{"formula": "In1 La2 O6 Rh1", "sg": "P2₁/c, No. 14", "xc": "r²SCAN", "electron density of states mass [m_e]": 2.9, "effective density of conduction states at 300 K [per cm³]": 1.3e+20, "distance to the next conduction band [eV]": 0.00, "hole mass [m_e]": 2.5, "hole density of states mass [m_e]": 3.9, "effective density of valence states at 300 K [per cm³]": 1.9e+20}
{"formula": "Ge1 Nb1", "sg": "Cmcm, No. 63", "xc": "r²SCAN", "mean interband ε2 from 800 to 2500 nm": 32}
{"formula": "Nb2O5", "sg": "P212121", "xc": "r²SCAN", "electrons per atom (filled shells, Nb 4d)": 2.5, "band centre from the valence band top (filled shells, Nb 4d) [eV]": -3.46, "electrons per atom (filled shells, O 2p)": 4.8, "band centre from the valence band top (filled shells, O 2p) [eV]": -2.15}
{"formula": "Co1 Fe1 Ir2 Ta2 Zn2", "sg": "P4̄m2, No. 115", "case": "Mössbauer signal from 193Ir nuclei", "xc": "r²SCAN", "mean isomer shift against Ir metal [mm/s]": 1.13}
{"formula": "Au1 Ru1 Zn1", "sg": "P4/nmm, No. 129", "xc": "r²SCAN", "mean interband ε2 from 800 to 2500 nm": 40}
{"formula": "Ag1 Np2 S6 Tl3", "sg": "C2/m, No. 12", "xc": "r2SCAN+rVV10", "electrons per atom (filled shells, Tl 6s)": 1.9, "band centre from the valence band top (filled shells, Tl 6s) [eV]": -4.39, "electrons per atom (filled shells, Tl 6p)": 0.9, "electrons per atom (filled shells, Ag 4d)": 9.9, "band centre from the valence band top (filled shells, Ag 4d) [eV]": -3.08, "electrons per atom (filled shells, Np 6d)": 2.3}
{"formula": "Ag1 Mo1 O4 Tl1", "sg": "P2₁/m, No. 11", "xc": "r2SCAN shifted to the HSE06 gap", "refractive index at 589 nm (along b)": 2.09, "refractive index at 589 nm (at 3° from c)": 2.12, "refractive index at 589 nm (nearly perpendicular to the bc plane)": 2.21}
{"formula": "Ga3 Mg2 Tc1", "sg": "R3̄m, No. 166", "xc": "r²SCAN", "site moments (Tc) [μB]": 0.21}
{"formula": "C₁₈H₁₆Cl₂", "sg": "P1̄, No. 2", "xc": "r2SCAN+rVV10", "electron density of states mass [m_e]": 4.8, "effective density of conduction states at 300 K [per cm³]": 2.6e+20, "distance to the next conduction band [eV]": 0.84, "hole mass [m_e]": 9.8, "hole density of states mass [m_e]": 9.0, "effective density of valence states at 300 K [per cm³]": 6.8e+20}
{"formula": "Cs3 Nb2 S11", "sg": "P2₁/c, No. 14", "xc": "r2SCAN+rVV10", "distance to the next valence band [eV]": 0.00}
{"formula": "Na1 O8 Sb2 Ta1", "sg": "Cmmm, No. 65", "xc": "r²SCAN", "electron density of states mass [m_e]": 0.37, "effective density of conduction states at 300 K [per cm³]": 5.7e+18, "distance to the next conduction band [eV]": 2.47, "hole mass [m_e]": 2.3, "hole density of states mass [m_e]": 2.3, "effective density of valence states at 300 K [per cm³]": 8.8e+19}
{"formula": "Cd1 F8 Hf1 Li2", "sg": "I4̄, No. 82", "xc": "r²SCAN", "volume [Å³ per atom]": 11.2}
{"formula": "Ir1 Mo1 Pt2", "sg": "Pmm2, No. 25", "xc": "r²SCAN", "unscreened plasma energy of free electrons [eV]": 6.47, "least unscreened plasma energy over polarisations [eV]": 4.87, "plasmonic quality −ε1/ε2 at 633 nm": 0.07, "sunlight absorbed by an opaque piece [%]": 30, "daylight through a 10 nm film [%]": 8, "width of hyperbolic range [eV]": 0.00}
{"formula": "Br6 In1 Sr1 U1", "sg": "P3̄1c, No. 163", "xc": "r2SCAN+U", "energy above hull [meV/atom]": 37, "density [g/cm³]": 4.25}
{"formula": "Ba5 N5 Ta1", "sg": "Pbcm, No. 57", "xc": "r²SCAN", "volume [Å³ per atom]": 22.2}
{"formula": "RbNaTl4", "sg": "P6/mmm", "xc": "r²SCAN", "nearest neighbours (Tl–Tl) [Å]": 3.04, "nearest neighbours (Na–Tl) [Å]": 3.47, "nearest neighbours (Rb–Tl) [Å]": 4.02}